r²SCAN+rVV10 run on clean anatase TiO₂(101) surface, reaction SiCl3* → SiCl2* + Cl* (further dissociation; following Si2Cl6 → SiCl3* + SiCl3*; the grafted Si is bonded to one O of the surface; SiCl3 = trichlorosilyl), 1.16 nm² cell (remark: other bonds change too) finished: QTAIM (Bader) charge of the reacting Ti atom at the transition state = 2.29 e, QTAIM (Bader) charge of the reacting O atom at the transition state = -1.17 e, QTAIM (Bader) charge of the reacting Si atom at the transition state = 3.05 e, QTAIM (Bader) charge of the reacting Cl atom at the transition state = -0.73 e
r²SCAN+rVV10 run on α-cristobalite SiO2(101) with 4.9 single silanols per nm², reaction O-Ti(OEt)3* + H → O-Ti(OEt)2* + EtOH (ligand's removal by a hydrogen atom; following O-H* + Ti(OEt)4 → O-Ti(OEt)3* + EtOH; the grafted Ti is bonded to one O of the surface), 1.63 nm² cell (remark: charges from the smooth valence density) finished: Bader charge Q_B (reacting Ti, TS) = 2.16 e, Bader charge Q_B (reacting O, TS) = -1.02 e, Bader charge Q_B (reacting H, TS) = -0.01 e